Simulation summary

Crystal & Symmetry & Functional & Remark & Result & observed \\
\hline
BiPb$_2$Hg$_3$Sr$_3$ & P3m1 & DFT (r2SCAN) & - & maximum atomic magnetic moment μ$_{max}$ 0.05 μ_B; μ$_{0M}$ 0.02 T; magnitude of the spin polarisation P at the Fermi energy 1 %; energy of the lowest non-ferromagnetic order relative to the ferromagnetic state 7 meV per magnetic atom & - \\
FeAuSe2 & I-42d & DFT (r2SCAN) & - & maximum atomic magnetic moment μ$_{max}$ 3.41 μ_B; μ$_{0M}$ 0.00 T & - \\
NiRhIr8 & P4/m & DFT (r2SCAN) & - & maximum atomic magnetic moment μ$_{max}$ 0.62 μ_B; μ$_{0M}$ 0.11 T; magnitude of the spin polarisation P at the Fermi energy 0.0 %; energy of the lowest non-ferromagnetic order relative to the ferromagnetic state 6 meV per magnetic atom & - \\
KSrNi2P2 & P-3m1 & DFT (r2SCAN) & the magnetic order is undecided & maximum atomic magnetic moment μ$_{max}$ 0.35 μ_B; μ$_{0M}$ 0.10 T; magnitude of the spin polarisation P at the Fermi energy 42 %; energy of the lowest non-ferromagnetic order relative to the ferromagnetic state 0.0 meV per magnetic atom & - \\
TaTi$_2$Zr & C2/m & DFT (r2SCAN) & - & maximum atomic magnetic moment μ$_{max}$ 0.71 μ_B; μ$_{0M}$ 0.26 T; magnitude of the spin polarisation P at the Fermi energy 15 %; energy of the lowest non-ferromagnetic order relative to the ferromagnetic state 4.8 meV per magnetic atom & - \\
Al$_4$NiCo$_2$ & P4/mmm & DFT (r2SCAN) & the magnetic order is undecided & maximum atomic magnetic moment μ$_{max}$ 0.83 μ_B; μ$_{0M}$ 0.14 T; magnitude of the spin polarisation P at the Fermi energy 32 %; energy of the lowest non-ferromagnetic order relative to the ferromagnetic state 2.8 meV per magnetic atom & - \\
K2NaFeF6 & Fm-3m & r2SCAN+U & - & maximum atomic magnetic moment μ$_{max}$ 4.09 μ_B; μ$_{0M}$ 0.00 T; energy of the lowest non-ferromagnetic order relative to the ferromagnetic state -1 meV per magnetic atom & - \\
O3-TiLiS$_2$ & - & DFT (r2SCAN) & - & maximum atomic magnetic moment μ$_{max}$ 0.75 μ_B; μ$_{0M}$ 0.00 T; magnitude of the spin polarisation P at the Fermi energy 0.0 %; energy of the lowest non-ferromagnetic order relative to the ferromagnetic state -4 meV per magnetic atom & - \\
In$_2$YbTe$_3$ & I4/mmm & DFT (r2SCAN) & the magnetic order is undecided & maximum atomic magnetic moment μ$_{max}$ 0.24 μ_B; μ$_{0M}$ 0.02 T; magnitude of the spin polarisation P at the Fermi energy 67 %; energy of the lowest non-ferromagnetic order relative to the ferromagnetic state 2 meV per magnetic atom & - \\
MoTaS$_4$ & P$\bar{6}$m2 & DFT (r2SCAN) & - & maximum atomic magnetic moment μ$_{max}$ 0.26 μ_B; μ$_{0M}$ 0.06 T; magnitude of the spin polarisation P at the Fermi energy 43 %; energy of the lowest non-ferromagnetic order relative to the ferromagnetic state 13 meV per magnetic atom & - \\
MoV$_3$P$_4$ & P6$_3$/mmc & DFT (r2SCAN) & - & maximum atomic magnetic moment μ$_{max}$ 1.22 μ_B; μ$_{0M}$ 0.00 T; magnitude of the spin polarisation P at the Fermi energy 0.0 %; energy of the lowest non-ferromagnetic order relative to the ferromagnetic state -48 meV per magnetic atom & - \\
NaY$_4$C$_2$H & R$\bar{3}$m & r2SCAN+rVV10 & - & maximum atomic magnetic moment μ$_{max}$ 0.08 μ_B; μ$_{0M}$ 0.05 T; magnitude of the spin polarisation P at the Fermi energy 19 %; energy of the lowest non-ferromagnetic order relative to the ferromagnetic state 16 meV per magnetic atom & - \\
Ni2FeSbO6 & R-3 & r2SCAN+U & - & maximum atomic magnetic moment μ$_{max}$ 4.03 μ_B; μ$_{0M}$ 0.00 T; energy of the lowest non-ferromagnetic order relative to the ferromagnetic state -32 meV per magnetic atom & - \\
NiFe$_3$Zr$_2$ & R$\bar{3}$m & DFT (r2SCAN) & - & maximum atomic magnetic moment μ$_{max}$ 2.47 μ_B; μ$_{0M}$ 0.00 T; magnitude of the spin polarisation P at the Fermi energy 0.0 %; energy of the lowest non-ferromagnetic order relative to the ferromagnetic state -57 meV per magnetic atom & - \\
Cr$_2$Li$_9$F$_{15}$ & Cm & PBE0 & - & maximum atomic magnetic moment μ$_{max}$ 2.41 μ_B; μ$_{0M}$ 0.28 T; energy of the lowest non-ferromagnetic order relative to the ferromagnetic state 0.0 meV per magnetic atom & - \\
Ga$_5$CoTi$_4$ & P4/mmm & DFT (r2SCAN) & - & maximum atomic magnetic moment μ$_{max}$ 0.74 μ_B; μ$_{0M}$ 0.00 T; magnitude of the spin polarisation P at the Fermi energy 0.0 %; energy of the lowest non-ferromagnetic order relative to the ferromagnetic state -1 meV per magnetic atom & - \\
Pd$_3$Ba$_4$Si$_5$ & Pmm2 & DFT (r2SCAN) & - & maximum atomic magnetic moment μ$_{max}$ 0.08 μ_B; μ$_{0M}$ 0.01 T; magnitude of the spin polarisation P at the Fermi energy 10 % & - \\
OsCrAs$_4$ & P2/m & DFT (r2SCAN) & - & maximum atomic magnetic moment μ$_{max}$ 2.48 μ_B; μ$_{0M}$ 0.00 T; energy of the lowest non-ferromagnetic order relative to the ferromagnetic state -213 meV per magnetic atom & - \\
Ti$_2$O$_3$F & Amm2 & r2SCAN+rVV10 & - & maximum atomic magnetic moment μ$_{max}$ 0.49 μ_B; μ$_{0M}$ 0.18 T; magnitude of the spin polarisation P at the Fermi energy 100 %; energy of the lowest non-ferromagnetic order relative to the ferromagnetic state 17 meV per magnetic atom & - \\
Fe$_2$BaAs$_2$ & I4/mmm & DFT (r2SCAN) & - & maximum atomic magnetic moment μ$_{max}$ 2.91 μ_B; μ$_{0M}$ 0.00 T; energy of the lowest non-ferromagnetic order relative to the ferromagnetic state -279 meV per magnetic atom & ordered moment 0.87 μB (for Fe) \\
BaCrTe2 & Pmmn & r2SCAN+rVV10 & - & maximum atomic magnetic moment μ$_{max}$ 3.67 μ_B; μ$_{0M}$ 0.35 T; magnitude of the spin polarisation P at the Fermi energy 100 %; energy of the lowest non-ferromagnetic order relative to the ferromagnetic state 6 meV per magnetic atom & - \\
Ni$_6$Co$_6$BaB$_6$ & R$\bar{3}$m & DFT (r2SCAN) & - & maximum atomic magnetic moment μ$_{max}$ 0.60 μ_B; μ$_{0M}$ 0.23 T; magnitude of the spin polarisation P at the Fermi energy 33 %; energy of the lowest non-ferromagnetic order relative to the ferromagnetic state 6 meV per magnetic atom & - \\
IrMg$_2$B$_2$ & Immm & DFT (r2SCAN) & the magnetic order is undecided & maximum atomic magnetic moment μ$_{max}$ 0.23 μ_B; μ$_{0M}$ 0.06 T; magnitude of the spin polarisation P at the Fermi energy 28 %; energy of the lowest non-ferromagnetic order relative to the ferromagnetic state 1 meV per magnetic atom & - \\
NiMnF6 & R-3 & r2SCAN+U & - & maximum atomic magnetic moment μ$_{max}$ 2.56 μ_B; μ$_{0M}$ 0.64 T; energy of the lowest non-ferromagnetic order relative to the ferromagnetic state 5 meV per magnetic atom & saturation moment per atom 0.569 μB (LiSbF6 type, 4.2 K, magnetization vs 1/H) \\